Calculated properties

We ran hybrid DFT (HSE06) on a N interstitial defect (N_i) in zinc oxide ZnO (net spin moment: 1 μB for charge +2, 2 μB for charge +1, metastable defect configuration for charge +2) (remark: one charge is never the lowest (negative U); from an extrapolated curve; such barriers missed their lab check, and real ones can be far lower) and found that its Marcus capture barrier (electron capture at charge +2) is 0.32 eV and its Marcus capture barrier (hole capture at charge +1) is 0.29 eV.